DFT results

GGA-PBEsol predicts that Hf3Se [Cmcm] has a K0 of 132 GPa.
rev-vdW-DF2 predicts that Ba4SrTe5 [I4/mmm] has a hole effective mass (harmonic mean over directions) of 0.281 m0.
r²SCAN gives ZrIn2Zn [I4/mmm] a ρ0λ within the basal plane of 11.60 10⁻¹⁶ Ω m² and a c-axis resistivity scaling figure of merit (ρ0λ) of 10.73 10⁻¹⁶ Ω m².
GGA-PBEsol predicts that Na3Ir3Se5S [Cm] has a mean atomic volume of 20 Å^3/atom.
GGA-PBEsol gives GeSi2 [Imma] (-1% equibiaxial strain in (001)) a strain energy Es of 2.092 meV/atom and a mean in-plane stress (negative in compression) of -1.625 GPa.
HSE predicts that MgHfAg4 [Cmmm] (under 1.5 GPa pressure) has an electronic density of states near the Fermi level (within about 0.2 eV) of 0.328 states/eV per atom.
GGA-PBEsol predicts that Hf2MoIn [P4/mmm] has an electronic density of states near the Fermi level (within about 0.2 eV) of 0.560 states/eV per atom, a Fermi velocity averaged over the Fermi surface of 4.270 10⁵ m/s, a modulus of rigidity (Hill average) of 59.26 GPa, a VRH-averaged elastic modulus E of 155.0 GPa, an elastic stiffness constant C11 of 223.2 GPa and an elastic stiffness constant C12 of 101.9 GPa.
r2SCAN+D3(BJ) predicts that HfS2 [C2/m] has an a-axis lattice constant of 6.288 Å, a lattice constant b of 3.632 Å, a lattice constant c of 12.06 Å, a crystal density of 5.941 g/cm^3, a mean nearest-neighbour distance of 2.540 Å and an average nearest-neighbor distance around Hf (CN = 6) of 2.540 Å. Measurements on HfS2 (hexagonal, P-3m1) find a density of 6 g/cm³.
GGA-PBEsol predicts that Si2CGe [P-4m2] has an electronic density of states near the Fermi level (within about 0.2 eV) of 0.124 states/eV per atom.
MEAM (force field) predicts that CrMn2Ni [Fm-3m] (+1.2% equibiaxial strain in (001)) has a mean atomic volume of 12 Å^3/atom.
GGA-PBEsol predicts that MgScSe2 [R-3m] has a resistivity ρ at 300 K of 40 μΩ cm.
r²SCAN gives Li2Ge [Cmcm] a min. optical phonon freq. at Γ (imag. as negative) of -39.36 cm-1.
GGA-PBEsol predicts that Ca2SiGeO6 [Fm-3m] has an elastic stiffness constant C44 of 166.4 GPa, a VRH Poisson's ratio of 0.226, a polycrystalline longitudinal sound velocity of 9.210 km/s, a transverse sound velocity vt of the polycrystalline aggregate of 5.483 km/s and a Debye temperature from elastic constants of 846.0 K.
PET-OMAD-S (machine-learned potential) gives Mg2Sc2Pd [I4/mmm] (remark: without LO-TO splitting) a highest optical phonon frequency at Γ of 252 cm-1.
r²SCAN gives CdZn4S4Se [R3m] a mean atomic volume of 21 Å^3/atom.
GGA-PBEsol gives Hg3Zn2Te5 [Imm2] a min. optical phonon freq. at Γ (imag. as negative) of 21.63 cm-1, an isotropic average of the lattice thermal conductivity tensor at 300 K of 1.371 W m-1 K-1 and an isotropic average of the lattice thermal conductivity tensor at 300 K in the absence of isotopic disorder of 1.376 W m-1 K-1.